gaseous InCpMe2, name: (cyclopentadienyl)dimethylindium / G0W0@ωB97X-D3(BJ)//ωB97X-D3(BJ) (remark: not checked against measurements) / binding energy of occupied level 14 counted down from the HOMO, degenerate levels counted once 26.3 eV
HNMe2 adsorbed on AlN(10-10), with one OH on each top Al and one H on each top N, coverage 1.08 × 10¹⁴ cm⁻², molecular state / ωB97M-V//r²SCAN+rVV10 (remark: not checked against measurements; the surface is metastable, as it has a lower form) / E$_{slab}$+ads − E$_{slab}$ − E$_{ads}$,free -0.59 eV
La$_2$O$_3$(0001) (hexagonal, hydroxylated, 10.0 OH/nm²), Al atom (in CH3AlCl; bonded to C and Cl, and to 2 O of the surface) of the adsorbed product of the step O-H* + AlMe2Cl → O-AlMeCl* + CH4, surface coverage 0.83 nm⁻² / r²SCAN ΔSCF on r²SCAN+rVV10 geometries (remark: its lab check passed, but had no case like this; one of several forms of this termination; the surface is metastable, as it has a lower form; its calibration, in a metal, may not carry over; the product may have lower forms; a little less sure, as it converged slowly) / Al 2p3/2 core ionization energy (relative to the vacuum level of the surface with no adsorbate, calibrated using one experimental peak) 77.19 eV
adsorbed ZrCl$_4$ on Cu(100) with a c(2×2) Cl overlayer at 0.5 ML coverage in four-fold hollow sites, coverage 0.99 × 10¹⁴ cm⁻², molecular state / r²SCAN+rVV10 / shortest Zr_ads–Cl_surf bond distance 3.44 Å / largest-magnitude change in Zr-Cl bond length on adsorption (signed) 0.009 Å
a-InGaZnO (In:Ga:Zn = 5:1:3), O atom (bonded to 3 In; to 4 In without the defect; 3.26 Å from the defect) at interstitial H (charge +1; as a hydroxyl; nearest metals In at 2.5 Å, Ga at 2.5 Å, Zn at 2.9 Å, In at 2.9 Å and In at 3.1 Å) / HSE06 on r²SCAN geometries (remark: such values missed their lab check; a learned potential made the glass; includes a lasting rearrangement of the glass) / nuclear quadrupole coupling constant C_Q of ¹⁷O 4.60 MHz
Ru(0001), with a full layer of H in fcc hollows, O atom (bonded to S, and to Ru of the surface) of intact adsorbed SO2, coverage 0.99 per nm² / r²SCAN on r²SCAN+rVV10 geometries (remark: a bond of the surface opens) / atoms-in-molecules (AIM) charge on O in the ground state -1.19 e / O Bader charge (core-hole state, incl. hole charge) -0.77 e / number of electrons gained by the adsorbate on core-hole formation from Bader analysis, which overestimates the charge transfer 0.76
HZO (No. 7), Al dopant on a Zr site (Al$_\text{Zr}$), N↑ − N↓ equivalent to 1 μB at q = 0 and 0 μB at q = -1 / HSE (remark: the same atoms are lower as another defect; such energies were too low in their lab check) / vertical emission energy for radiative electron capture at charge state 0 3.08 eV
GaAlSb$_2$ (No. 115), Pd dopant on a Ga site (Pd$_\text{Ga}$), atomically ordered alloy / r²SCAN+rVV10 (remark: this charge state isn't settled) / d$_{NN}$(Pd–Sb) at q = -1 2.58 Å / Pd displacement from the ideal lattice site, charge state -1 0.01 Å
Ru GB diffusion in fcc Ir (along the Σ7 (321)[$\bar{1}$11] symmetric tilt GB) / GGA-PBEsol (remark: the same calculation in r2SCAN missed its lab check; not relaxed in its magnetic state) / solute segregation energy from the preferred site in bulk iridium (negative for binding) -0.03 eV
the reaction SiH4* → SiH3* + H* on Si-terminated PtSi(011) (axes b < a < c) precovered with 3.8 CH2CHCH2 per nm², 1.58 nm² cell / optB88-vdW//rev-vdW-DF2 (remark: the same calculation in rev-vdW-DF2 missed its lab check on clean surfaces' barriers; the barrier may be too low, as DFT didn't follow the whole path; it binds differently on the clean surface) / difference in gas-referenced transition-state energy between the covered and clean surfaces (covered − clean) 0.13 eV
wurtzite gallium nitride (No. 186), In–Cd complex (In$_\text{Ga}$–Cd$_\text{Ga}$), charge +1, spin 1, about C1 symmetry, nucleus: In with 4 N at 2.10 to 2.12 Å, part of the defect, 5.15 Å from the atom with the most spin / r²SCAN on HSE06 geometries (remark: the isotropic part lacks core polarization) / ¹¹⁵In isotropic hyperfine constant -69.9 MHz / ¹¹⁵In dipolar hyperfine coupling T (A∥ = A$_{iso}$ + 2T) 1.87 MHz
YAl3N4 (Cm), Mn on Al's site, an ordered alloy, on the 2a site with 4 N neighbours at a mean 1.95 Å / r²SCAN / Bader charge on Mn for defect charge state q = +3 1.66 e / Bader charge on Mn for defect charge state q = +1 1.56 e / Bader charge on Mn for defect charge state q = 0 1.45 e / Bader charge on Mn for defect charge state q = -1 1.25 e